First-principles data

Q: What does r2SCAN+rVV10 give for polar orthorhombic Hf$_{0.25}$Zr$_{0.75}$O$_{2}$ (space group 29) with cation-site Sc at 6.25% and compensating O vacancies on 1.56% of the O sublattice (stress-free, single Zr$_{23}$Hf$_{7}$Sc$_{2}$O$_{63}$ special quasirandom structure, collective polarization reversal through the Pbcm intermediate with oxygen crossing the cation planes) (remark: not checked against measurements)?
A: The energy barrier to polarisation reversal, ΔE$_{b}$ is 139.8 meV per formula unit, the end-point energy difference of the switching path (final minus initial) at fixed dopant arrangement is 1.6 meV per formula unit and the spontaneous polarization P$_{s}$ (half the switched charge along c) is 66.5 μC cm⁻².

Task: estimate the r2SCAN+rVV10 result for wurtzite AlN with Li on 12.5% of the cation sites and V on 12.5% of the cation sites (stress-free, one quasi-random Al36Li6V6N48 cell, lowest unconstrained path found for polarization reversal in 48 formula units) (remark: not checked against measurements; a structure wasn't relaxed in its final electronic state; a structure has almost no gap, so the k-mesh may be too coarse; sensitive to the k-mesh or electronic state).
Answer: energy barrier to polarisation reversal, ΔE$_{b}$ 49.5 meV per formula unit

Q: What does DFT-PBEsol give for HfO$_{2}$ in the polar orthorhombic Pca2_1 structure with Al replacing 3.12% and Y replacing 3.12% of the cations, charge-balanced by vacancies on 1.56% of the O sites (no applied stress, one quasirandom Hf$_{30}$AlYO$_{63}$ supercell, lowest-energy route found for polarity inversion of 32 f.u., path unconstrained) (remark: not checked against measurements)?
A: The energy barrier to polarisation reversal, ΔE$_{b}$ is 42.5 meV per formula unit.

Q: What does DFT-r2SCAN give for polar orthorhombic HfO$_{2}$ (space group 29) with cation-site In at 6.25% and compensating O vacancies on 1.56% of the O sublattice ((111) thin film, in-plane biaxial strain -2%, one Hf$_{30}$In$_{2}$O$_{63}$ quasirandom supercell, homogeneous ferroelectric switching along the Pbcm path in which O²⁻ penetrates the cation planes) (remark: not checked against measurements)?
A: The energy barrier to polarisation reversal, ΔE$_{b}$ is 171.9 meV per formula unit, the end-point energy difference of the switching path (final minus initial) at fixed dopant arrangement is 9.4 meV per formula unit and the spontaneous polarization P$_{s}$ (half the switched charge along c) is 68.1 μC cm⁻².

Q: What does DFT (LDA) give for wurtzite-type AlN with calcium substituted on 16.7% and titanium on 16.7% of the cation sites ((0001) film, -2% biaxial strain, one Al$_{32}$Ca$_{8}$Ti$_{8}$N$_{48}$ SQS, lowest-barrier unconstrained switching path found, 48 f.u.) (remark: not checked against measurements)?
A: The energy barrier to polarisation reversal, ΔE$_{b}$ is 63.4 meV per formula unit.

Task: estimate the DFT-PBEsol result for Hf$_{0.5}$Zr$_{0.5}$O$_{2}$ (Pca2₁) ((101) film, +2% biaxial strain, one Hf$_{16}$Zr$_{16}$O$_{64}$ SQS, lowest-barrier unconstrained switching path found, 32 f.u.) (remark: not checked against measurements; its saddle is one of uniform reversal).
Answer: energy barrier to polarisation reversal, ΔE$_{b}$ 39.3 meV per formula unit

Task: estimate the DFT-r2SCAN result for polar orthorhombic (Pca21) ZrO2 with La on 6.25% of the cation sites and Mo on 3.12% of the cation sites (stress-free, one quasi-random Zr29La2MoO64 cell, uniform polarization reversal with the polar and spacer layers swapping roles) (remark: not checked against measurements).
Answer: energy barrier to polarisation reversal, ΔE$_{b}$ 26.3 meV per formula unit, end-point energy difference of the switching path (final minus initial) at fixed dopant arrangement 6.4 meV per formula unit and spontaneous polarization P$_{s}$ (half the switched charge along c) 46.8 μC cm⁻²

Task: estimate the DFT (LDA) result for La- and P-codoped o-Hf$_{0.5}$Zr$_{0.5}$O$_{2}$ (Pca2₁), La at 3.12% and P at 3.12% of the cation sublattice (stress-free, single Hf$_{15}$Zr$_{15}$LaPO$_{64}$ special quasirandom structure, collective polarization reversal through the Pbcm intermediate with oxygen crossing the cation planes) (remark: not checked against measurements).
Answer: energy barrier to polarisation reversal, ΔE$_{b}$ 151.3 meV per formula unit, end-point energy difference of the switching path (final minus initial) at fixed dopant arrangement 9.9 meV per formula unit and spontaneous polarization P$_{s}$ (half the switched charge along c) 72.6 μC cm⁻²